Calculated properties

monoclinic Zr<sub>2</sub>VN<sub>2</sub> (C2/m, No. 12), (001) facet, film 11.0 angstroms in thickness | MS-PBEl (remark: doubtful: it includes the strain energy of another functional's geometry) | γ<sub>surf</sub>: 2.26 J m-2
Ga2SSeTe (Cm), (010) surface, 5.8 Å film | DFT-PBEsol | γ<sub>surf</sub>: 0.39 J m-2
trigonal Fe<sub>2</sub>Co<sub>3</sub>Ge (P-3m1, No. 164), (10-10) facet, film 6.9 angstroms in thickness | DFT-PBEsol | γ<sub>surf</sub>: 2.40 J m-2
trigonal Nb<sub>3</sub>VGa<sub>2</sub>C<sub>2</sub> (P3m1, No. 156), (11-20) facet, film 7.7 angstroms in thickness | r²SCAN+D3(BJ) (remark: doubtful: it includes the strain energy of another functional's geometry) | γ<sub>surf</sub>: 2.93 J m-2
monoclinic Hf<sub>2</sub>Se<sub>3</sub> (P2<sub>1</sub>/m, No. 11), (010) facet, film 7.3 angstroms in thickness | hybrid DFT (HSE06) (remark: doubtful: it includes the strain energy of another functional's geometry) | γ<sub>surf</sub>: 0.74 J m-2
monoclinic K<sub>2</sub>OsBr<sub>6</sub> (dipotassium hexabromoosmate) (C2/m, No. 12), (110) facet, film 11.7 angstroms in thickness | DFT-PBEsol | γ<sub>surf</sub>: 0.07 J m-2
Pb3SnS4 (P21/m), (010) surface, 6.2 Å film | SCAN+rVV10 (remark: doubtful: it includes the strain energy of another functional's geometry) | γ<sub>surf</sub>: 0.54 J m-2
orthorhombic IrRh<sub>3</sub> (Pmmm, No. 47), (110) facet, film 4.4 angstroms in thickness | r²SCAN+SOC | γ<sub>surf</sub>: 2.30 J m-2
tetragonal NbZnGa (P4/nmm, No. 129), (100) facet, film 7.3 angstroms in thickness | optB88-vdW (remark: doubtful: it includes the strain energy of another functional's geometry) | γ<sub>surf</sub>: 2.04 J m-2
tetragonal Co<sub>2</sub>Cu<sub>2</sub>Al (I4/mmm, No. 139), (001) facet, film 7.1 angstroms in thickness | EAM (force field) | γ<sub>surf</sub>: 1.57 J m-2
tetragonal Sc<sub>4</sub>PdAg<sub>3</sub> (P4/mmm, No. 123), (110) facet, film 7.1 angstroms in thickness | DFT (r2SCAN) | γ<sub>surf</sub>: 1.25 J m-2
tetragonal IrIn<sub>2</sub> (I4/mcm, No. 140), (101) facet, film 10.7 angstroms in thickness | DFT-PBEsol | γ<sub>surf</sub>: 1.05 J m-2
TlCu3Se2 (C2/m), (110) surface, 11.1 Å film | DFT-PBEsol | γ<sub>surf</sub>: 0.38 J m-2
tetragonal NaAg<sub>2</sub>AsO<sub>4</sub> (I-42m, No. 121), (100) facet, film 9.9 angstroms in thickness | hybrid DFT (HSE06) | γ<sub>surf</sub>: 0.62 J m-2
monoclinic CoCu<sub>2</sub> (P2/m, No. 10), (001) facet, film 12.3 angstroms in thickness | hybrid DFT (HSE06) (remark: doubtful: it includes the strain energy of another functional's geometry) | γ<sub>surf</sub>: 1.70 J m-2
tetragonal Ti<sub>5</sub>Se<sub>4</sub> (I4/m, No. 87), (001) facet, film 5.1 angstroms in thickness | DFT (r2SCAN) | γ<sub>surf</sub>: 1.24 J m-2